Relaxed structures from a DFT study of MeOH adsorbed on hydroxylated monoclinic ZrO2(-111), with 2.3 terminal OH, 2.3 bridging OH and 2.3 H2O per nm²

They can include metastable forms and reference structures, such as a clean host or a free molecule. Learned potentials proposed many of the starting structures, and made any amorphous part.

A slab (CH28O85Zr36), relaxed in r2SCAN+rVV10 with the first 54 atoms held:
150
Lattice="11.9703 0 0 -4.9808 11.1149 0 0 0 28" pbc="T T F"
H 5.86 0.413 5.001
H 0.212 4.119 5
H 6.529 7.819 5
H 2.756 1.686 5.136
H 9.077 5.382 5.142
H 3.428 9.094 5.138
O 3.111 2.58 5.241
H 2.304 3.185 5.204
O -2.541 6.278 5.242
H 8.622 6.88 5.203
O 3.781 9.988 5.242
H 2.974 10.592 5.203
O 6.649 0.411 5.551
O 0.999 4.117 5.552
O 7.317 7.815 5.551
H 7.423 2.475 5.791
H 1.771 6.178 5.792
H -3.879 9.885 5.791
O 7.936 3.178 6.227
O 2.284 6.881 6.227
O -3.366 10.587 6.227
O 10.723 0.509 6.805
O 5.073 4.215 6.805
O -0.578 7.92 6.805
O 4.259 0.51 6.94
O -1.391 4.214 6.941
O 4.928 7.92 6.941
Zr 3.949 6.026 7.35
Zr -1.702 9.731 7.35
Zr 9.599 2.321 7.351
Zr 3.822 2.596 7.441
Zr -1.828 6.301 7.441
Zr 4.492 10.006 7.441
O 8.315 0.715 7.514
O 2.665 4.42 7.515
O -2.986 8.125 7.513
Zr 6.312 0.16 7.612
O 1.773 2 7.566
Zr 0.662 3.865 7.612
O 8.094 5.705 7.568
Zr 6.982 7.569 7.612
O 2.442 9.41 7.565
Zr 0.514 0.441 7.912
Zr 6.833 4.146 7.912
Zr 1.183 7.851 7.912
O 5.869 2.146 8.228
O 0.219 5.851 8.228
O 6.539 9.556 8.228
O -0.573 2.288 8.497
O 5.747 5.994 8.497
O 0.096 9.698 8.497
O 8.567 3.174 8.825
O 2.917 6.88 8.825
O -2.733 10.584 8.825
O 3.769 2.893 9.493
O -1.877 6.598 9.493
O 4.44 10.294 9.492
O 6.671 0.197 9.875
O 1.025 3.903 9.881
O 7.342 7.609 9.883
O 0.221 0.332 10.047
O 6.538 4.042 10.049
O 0.89 7.742 10.047
Zr 5.516 2.044 10.397
Zr -0.131 5.748 10.4
Zr 6.188 9.449 10.397
O 4.247 0.457 10.657
Zr -0.256 2.343 10.659
O -1.397 4.161 10.661
Zr 6.061 6.052 10.687
O 4.92 7.866 10.669
Zr 0.411 9.752 10.655
O 9.736 1.734 10.828
Zr 8.588 3.557 10.841
O 4.084 5.439 10.843
O -1.567 9.143 10.838
Zr -2.713 10.964 10.844
Zr 2.944 7.259 10.85
Zr 8.468 0.154 11.064
Zr 2.819 3.852 11.077
Zr -2.83 7.556 11.075
O 1.786 1.854 11.448
O 8.115 5.563 11.438
O 2.455 9.266 11.443
O 7.307 2.003 11.6
O 1.665 5.707 11.614
O -3.995 9.406 11.619
O 4.564 2.999 11.981
O -1.081 6.702 11.984
O 5.246 10.422 11.978
O -0.257 2.679 12.694
O 6.069 6.379 12.72
O 0.409 10.104 12.685
O 8.919 3.595 12.996
O 3.278 7.326 13.035
O -2.399 11.013 13.003
O 8.112 0.059 13.204
O 2.452 3.736 13.233
O -3.179 7.449 13.233
Zr 1.5 1.745 13.591
Zr 7.823 5.442 13.575
Zr 2.157 9.168 13.575
O 5.661 1.454 13.945
Zr 7.666 2.017 13.857
O 6.573 3.871 13.937
Zr 2.032 5.726 13.863
O 0.913 7.598 13.92
Zr -3.639 9.421 13.863
O 0.248 0.178 13.969
Zr 4.512 3.292 14.023
O 0.025 5.168 13.963
Zr -1.132 6.999 14.028
O 6.317 8.868 13.973
Zr 5.184 10.729 14.007
Zr -1.269 3.578 14.164
Zr 5.045 7.277 14.249
Zr -0.612 10.985 14.16
O 4.078 5.336 14.523
O 9.716 1.672 14.569
O -1.595 9.086 14.56
O 3.259 1.68 14.697
O -2.375 5.384 14.686
O 3.899 9.181 14.681
O 0.406 2.729 15.277
O 6.803 6.377 15.251
O 1.063 10.14 15.273
H 0.925 3.432 15.704
H 7.307 7.085 15.69
H 1.575 10.867 15.676
O 7.314 1.691 15.919
O 1.704 5.517 15.929
O -3.985 9.127 15.939
O 5.24 3.3 16.242
O -0.418 7.033 16.239
H 6.023 2.668 16.272
H 5.642 4.18 16.277
H 0.4 6.441 16.269
H -0.072 7.934 16.315
H 6.705 10.057 16.256
O 5.86 10.617 16.266
H 11.143 0.406 16.433
H 4.341 8.563 16.443
H 8.115 1.695 16.452
H 2.509 5.559 16.454
O 4.628 7.635 16.516
H -3.179 9.152 16.463
H 5.665 6.348 17.705
C 5.392 7.4 17.705
H 6.297 8.01 17.707
H 4.781 7.623 18.581

A slab (CH28O85Zr36), relaxed in r2SCAN+rVV10 with the first 54 atoms held:
150
Lattice="11.9703 0 0 -4.9808 11.1149 0 0 0 28" pbc="T T F"
H 5.86 0.413 5.001
H 0.212 4.119 5
H 6.529 7.819 5
H 2.756 1.686 5.136
H 9.077 5.382 5.142
H 3.428 9.094 5.138
O 3.111 2.58 5.241
H 2.304 3.185 5.204
O -2.541 6.278 5.242
H 8.622 6.88 5.203
O 3.781 9.988 5.242
H 2.974 10.592 5.203
O 6.649 0.411 5.551
O 0.999 4.117 5.552
O 7.317 7.815 5.551
H 7.423 2.475 5.791
H 1.771 6.178 5.792
H -3.879 9.885 5.791
O 7.936 3.178 6.227
O 2.284 6.881 6.227
O -3.366 10.587 6.227
O 10.723 0.509 6.805
O 5.073 4.215 6.805
O -0.578 7.92 6.805
O 4.259 0.51 6.94
O -1.391 4.214 6.941
O 4.928 7.92 6.941
Zr 3.949 6.026 7.35
Zr -1.702 9.731 7.35
Zr 9.599 2.321 7.351
Zr 3.822 2.596 7.441
Zr -1.828 6.301 7.441
Zr 4.492 10.006 7.441
O 8.315 0.715 7.514
O 2.665 4.42 7.515
O -2.986 8.125 7.513
Zr 6.312 0.16 7.612
O 1.773 2 7.566
Zr 0.662 3.865 7.612
O 8.094 5.705 7.568
Zr 6.982 7.569 7.612
O 2.442 9.41 7.565
Zr 0.514 0.441 7.912
Zr 6.833 4.146 7.912
Zr 1.183 7.851 7.912
O 5.869 2.146 8.228
O 0.219 5.851 8.228
O 6.539 9.556 8.228
O -0.573 2.288 8.497
O 5.747 5.994 8.497
O 0.096 9.698 8.497
O 8.567 3.174 8.825
O 2.917 6.88 8.825
O -2.733 10.584 8.825
O 3.773 2.892 9.493
O -1.88 6.59 9.491
O 4.438 10.303 9.493
O 6.675 0.198 9.88
O 1.022 3.904 9.883
O 7.341 7.607 9.875
O 0.219 0.337 10.049
O 6.54 4.037 10.047
O 0.89 7.742 10.047
Zr 5.519 2.043 10.4
Zr -0.132 5.744 10.398
Zr 6.185 9.454 10.397
O 4.253 0.456 10.661
Zr -0.259 2.347 10.687
O -1.4 4.161 10.668
Zr 6.061 6.047 10.655
O 4.916 7.866 10.657
Zr 0.413 9.753 10.659
O 9.734 1.734 10.844
O 4.083 5.438 10.837
Zr 2.937 7.259 10.844
O -1.565 9.144 10.829
Zr -2.712 10.967 10.841
Zr 8.594 3.554 10.85
Zr 8.469 0.147 11.077
Zr 2.82 3.851 11.075
Zr -2.833 7.564 11.064
O 1.795 1.858 11.438
O 8.105 5.561 11.443
O 2.455 9.264 11.448
O 7.315 2.002 11.614
O 1.655 5.701 11.619
O -3.994 9.413 11.6
O 4.57 2.997 11.984
O -1.075 6.716 11.979
O 5.234 10.409 11.981
O -0.251 2.675 12.719
O 6.059 6.399 12.685
O 0.413 10.088 12.694
O 8.928 3.621 13.035
O 3.251 7.308 13.003
O -2.381 11.005 12.996
O 8.102 0.03 13.233
O 2.471 3.744 13.233
O -3.188 7.469 13.204
Zr 1.504 1.738 13.575
Zr 7.807 5.463 13.575
Zr 2.169 9.155 13.591
O 0.253 0.166 13.936
Zr 7.682 2.021 13.862
O 6.563 3.893 13.919
Zr 2.011 5.716 13.862
O 6.33 8.864 13.946
Zr -3.635 9.427 13.858
O 5.675 1.463 13.963
Zr 4.518 3.294 14.028
O -0.003 5.163 13.974
Zr -1.137 7.023 14.008
O 0.918 7.588 13.969
Zr 5.181 10.702 14.023
Zr -1.276 3.571 14.248
Zr 5.038 7.28 14.16
Zr -0.599 10.988 14.164
O 9.728 1.63 14.52
O 4.056 5.381 14.56
O -1.584 9.082 14.569
O 3.275 1.679 14.686
O -2.421 5.476 14.682
O 3.928 9.09 14.698
O 0.482 2.672 15.252
O 6.713 6.435 15.273
O 1.076 10.139 15.277
H 0.986 3.379 15.69
H 7.225 7.161 15.676
H 1.595 10.842 15.704
O 7.355 1.813 15.928
O 1.665 5.42 15.938
O -3.986 9.102 15.919
O 5.233 3.328 16.239
O 5.912 10.716 16.242
H 11.297 0.48 16.271
H 6.051 2.737 16.268
H 5.578 4.229 16.316
H 0.385 6.35 16.256
O -0.46 6.91 16.266
H 6.694 10.083 16.272
H -1.992 4.85 16.437
H -0.157 7.814 16.433
H 8.16 1.857 16.453
O -1.707 3.921 16.514
H 2.472 5.445 16.462
H -3.185 9.106 16.452
H -0.679 2.636 17.714
C -0.944 3.69 17.705
H -0.035 4.293 17.7
H -1.552 3.926 18.578

A slab (CH28O85Zr36), relaxed in r2SCAN+rVV10 with the first 54 atoms held:
150
Lattice="11.9703 0 0 -4.9808 11.1149 0 0 0 28" pbc="T T F"
H 5.86 0.413 5.001
H 0.212 4.119 5
H 6.529 7.819 5
H 2.756 1.686 5.136
H 9.077 5.382 5.142
H 3.428 9.094 5.138
O 3.111 2.58 5.241
H 2.304 3.185 5.204
O -2.541 6.278 5.242
H 8.622 6.88 5.203
O 3.781 9.988 5.242
H 2.974 10.592 5.203
O 6.649 0.411 5.551
O 0.999 4.117 5.552
O 7.317 7.815 5.551
H 7.423 2.475 5.791
H 1.771 6.178 5.792
H -3.879 9.885 5.791
O 7.936 3.178 6.227
O 2.284 6.881 6.227
O -3.366 10.587 6.227
O 10.723 0.509 6.805
O 5.073 4.215 6.805
O -0.578 7.92 6.805
O 4.259 0.51 6.94
O -1.391 4.214 6.941
O 4.928 7.92 6.941
Zr 3.949 6.026 7.35
Zr -1.702 9.731 7.35
Zr 9.599 2.321 7.351
Zr 3.822 2.596 7.441
Zr -1.828 6.301 7.441
Zr 4.492 10.006 7.441
O 8.315 0.715 7.514
O 2.665 4.42 7.515
O -2.986 8.125 7.513
Zr 6.312 0.16 7.612
O 1.773 2 7.566
Zr 0.662 3.865 7.612
O 8.094 5.705 7.568
Zr 6.982 7.569 7.612
O 2.442 9.41 7.565
Zr 0.514 0.441 7.912
Zr 6.833 4.146 7.912
Zr 1.183 7.851 7.912
O 5.869 2.146 8.228
O 0.219 5.851 8.228
O 6.539 9.556 8.228
O -0.573 2.288 8.497
O 5.747 5.994 8.497
O 0.096 9.698 8.497
O 8.567 3.174 8.825
O 2.917 6.88 8.825
O -2.733 10.584 8.825
O 3.77 2.9 9.49
O -1.869 6.61 9.497
O 4.443 10.307 9.487
O 6.674 0.2 9.872
O 1.028 3.913 9.882
O 7.346 7.609 9.885
O 0.218 0.333 10.045
O 6.538 4.045 10.051
O 0.892 7.74 10.052
Zr 5.517 2.043 10.393
Zr -0.132 5.749 10.399
Zr 6.19 9.452 10.396
O 4.246 0.454 10.639
O -1.403 4.161 10.626
O 4.917 7.867 10.648
Zr -0.259 2.348 10.655
Zr 6.059 6.058 10.696
Zr 0.414 9.755 10.656
Zr 8.586 3.566 10.841
Zr 2.948 7.266 10.848
Zr -2.712 10.96 10.84
O 9.743 1.739 10.852
O 4.081 5.441 10.852
O -1.557 9.135 10.856
Zr 8.47 0.157 11.063
Zr 2.818 3.852 11.076
Zr -2.831 7.553 11.081
O 1.784 1.852 11.43
O 8.113 5.572 11.437
O 2.461 9.273 11.435
O 7.307 2.009 11.597
O 1.664 5.711 11.637
O -3.99 9.405 11.61
O 4.55 2.983 11.976
O -1.084 6.649 12.009
O 5.23 10.396 11.974
O -0.227 2.762 12.685
O 6.073 6.412 12.725
O 0.429 10.136 12.68
O 8.928 3.621 12.99
O 3.294 7.346 13.031
O -2.376 11.022 12.993
O 8.114 0.072 13.207
O 2.429 3.732 13.237
O -3.17 7.466 13.239
Zr 1.513 1.742 13.561
Zr 7.82 5.465 13.576
Zr 2.176 9.183 13.569
O 0.238 0.188 13.831
Zr 2.052 5.752 13.837
Zr 7.668 2.038 13.855
O 6.571 3.884 13.905
O 0.914 7.607 13.852
Zr -3.628 9.437 13.864
O 5.668 1.461 13.964
Zr 4.513 3.298 14.011
Zr -1.117 7.014 14.045
O 6.339 8.886 14.027
Zr 5.184 10.742 14.006
Zr -1.273 3.587 14.161
O 0.087 5.166 14.153
Zr -0.6 10.996 14.158
Zr 5.045 7.318 14.28
O 4.064 5.307 14.437
O 9.716 1.704 14.535
O -1.572 9.092 14.544
O 3.248 1.685 14.702
O -2.366 5.397 14.679
O 3.927 9.189 14.659
O 0.341 2.577 15.297
O 6.81 6.394 15.252
O 1.067 10.127 15.277
H 1.581 10.842 15.695
H 7.311 7.037 15.773
O 7.332 1.766 15.921
H 0.884 3.131 15.865
O -3.925 9.343 15.945
O 1.969 6.12 16.014
H 11.273 0.677 16.194
O 5.216 3.342 16.233
O -0.401 7.205 16.236
O 5.943 10.886 16.203
H 6.025 2.747 16.273
H 5.555 4.244 16.328
H 0.5 6.754 16.266
H -0.197 8.152 16.276
H 6.76 10.297 16.253
H 3.377 6.773 16.357
O 4.329 7.111 16.432
H 8.132 1.762 16.455
H 2.144 5.339 16.549
H -3.121 9.355 16.472
H 3.81 9.01 17.123
C 4.413 8.15 17.415
H 5.456 8.458 17.481
H 4.09 7.76 18.381

A slab (CH28O85Zr36), relaxed in r2SCAN+rVV10 with the first 54 atoms held:
150
Lattice="11.9703 0 0 -4.9808 11.1149 0 0 0 28" pbc="T T F"
H 5.86 0.413 5.001
H 0.212 4.119 5
H 6.529 7.819 5
H 2.756 1.686 5.136
H 9.077 5.382 5.142
H 3.428 9.094 5.138
O 3.111 2.58 5.241
H 2.304 3.185 5.204
O -2.541 6.278 5.242
H 8.622 6.88 5.203
O 3.781 9.988 5.242
H 2.974 10.592 5.203
O 6.649 0.411 5.551
O 0.999 4.117 5.552
O 7.317 7.815 5.551
H 7.423 2.475 5.791
H 1.771 6.178 5.792
H -3.879 9.885 5.791
O 7.936 3.178 6.227
O 2.284 6.881 6.227
O -3.366 10.587 6.227
O 10.723 0.509 6.805
O 5.073 4.215 6.805
O -0.578 7.92 6.805
O 4.259 0.51 6.94
O -1.391 4.214 6.941
O 4.928 7.92 6.941
Zr 3.949 6.026 7.35
Zr -1.702 9.731 7.35
Zr 9.599 2.321 7.351
Zr 3.822 2.596 7.441
Zr -1.828 6.301 7.441
Zr 4.492 10.006 7.441
O 8.315 0.715 7.514
O 2.665 4.42 7.515
O -2.986 8.125 7.513
Zr 6.312 0.16 7.612
O 1.773 2 7.566
Zr 0.662 3.865 7.612
O 8.094 5.705 7.568
Zr 6.982 7.569 7.612
O 2.442 9.41 7.565
Zr 0.514 0.441 7.912
Zr 6.833 4.146 7.912
Zr 1.183 7.851 7.912
O 5.869 2.146 8.228
O 0.219 5.851 8.228
O 6.539 9.556 8.228
O -0.573 2.288 8.497
O 5.747 5.994 8.497
O 0.096 9.698 8.497
O 8.567 3.174 8.825
O 2.917 6.88 8.825
O -2.733 10.584 8.825
O 3.771 2.888 9.493
O -1.882 6.592 9.493
O 4.441 10.305 9.5
O 6.676 0.197 9.881
O 1.021 3.899 9.879
O 7.342 7.61 9.881
O 0.222 0.334 10.048
O 6.54 4.036 10.048
O 0.892 7.745 10.048
Zr 5.52 2.039 10.402
Zr -0.136 5.747 10.4
Zr 6.181 9.457 10.412
O 4.25 0.457 10.663
Zr -0.257 2.342 10.661
O -1.4 4.162 10.678
Zr 6.065 6.048 10.658
O 4.918 7.869 10.664
Zr 0.415 9.755 10.659
O 9.734 1.737 10.831
Zr 8.585 3.553 10.846
O 4.084 5.438 10.832
Zr 2.939 7.261 10.843
O -1.566 9.146 10.832
Zr -2.712 10.962 10.844
Zr 8.478 0.149 11.092
Zr 2.823 3.85 11.073
Zr -2.832 7.561 11.076
O 8.107 5.56 11.448
O 1.788 1.854 11.451
O 2.458 9.27 11.453
O 7.31 1.993 11.617
O 1.658 5.698 11.607
O -3.991 9.41 11.618
O 4.57 3.002 11.986
O -1.076 6.723 11.979
O 5.249 10.431 12.002
O -0.258 2.659 12.7
O 6.061 6.389 12.685
O 0.413 10.101 12.691
O 8.903 3.601 13.005
O 3.252 7.3 12.991
O -2.4 11.017 13.005
O 2.462 3.739 13.23
O -3.184 7.448 13.226
O 8.12 0.044 13.257
Zr 1.505 1.741 13.587
Zr 7.809 5.457 13.592
Zr 2.167 9.154 13.589
Zr 2.014 5.723 13.845
Zr 7.667 2.019 13.881
O 6.562 3.889 13.945
O 0 5.171 13.915
O 6.324 8.874 13.927
Zr -3.639 9.422 13.876
O 0.264 0.185 14.043
O 5.661 1.466 13.96
Zr 4.511 3.299 14.033
Zr -1.143 7.004 14.024
O 0.918 7.588 13.959
Zr -1.288 3.582 14.148
Zr 5.188 10.71 14.078
Zr 5.042 7.279 14.157
Zr -0.606 10.984 14.163
O 9.729 1.684 14.577
O 4.055 5.378 14.551
O -1.583 9.087 14.555
O 3.259 1.684 14.697
O -2.392 5.394 14.686
O 3.919 9.074 14.674
O 0.446 2.824 15.275
O 6.717 6.442 15.257
O 1.068 10.136 15.272
H 0.944 3.606 15.605
H 7.235 7.176 15.657
H 1.582 10.842 15.704
O 7.32 1.744 15.936
O 1.639 5.342 15.898
O -3.982 8.922 15.893
O 5.208 3.296 16.247
O -0.441 6.977 16.243
H 6.01 2.688 16.285
H 0.337 6.345 16.276
H -0.049 7.855 16.35
H 6.528 9.823 16.279
O 5.759 10.448 16.259
H 5.569 4.187 16.361
H 2.429 5.319 16.448
H -3.194 8.883 16.443
H 8.106 1.744 16.491
H 0.062 1.945 16.64
H 11.085 0.15 16.725
H 1.665 0.332 17.139
O -0.118 1.383 17.433
C 1.147 0.927 17.902
H 1.787 1.768 18.183
H 0.974 0.304 18.778
